PBEsol ΔSCF on r2SCAN+rVV10 geometries run on bare Ru(0001), C atom (in C6H18HfN3; bonded to 3 H and N; C-N 1.44 Å) of the adsorbed product of the step Hf(NMe2)4 → Hf(NMe2)3* + NMe2*, coverage 0.99 per nm² (remark: its lab check passed, but had no case like this; the product may have lower forms; the hole is probably overscreened in this small cell; a charge-transfer final state, so the main line may lie higher) finished: C 1s core-level binding energy relative to EF (calibrated against one experimental peak) = 285.62 eV
r2SCAN ΔSCF on r2SCAN+rVV10 geometries run on F/Si(100)-(2×1) (1 ML, one F per dimer atom), C atom (in C2H4O2; bonded to 3 H and C) of reacted acetic acid (inserted into a surface Si-Si bond), 0.85 nm⁻² coverage (remark: other products may be lower) finished: binding energy Eb of the carbon 1s level with respect to the vacuum level of the surface without adsorbates (calibrated to one measured line) = 291.01 eV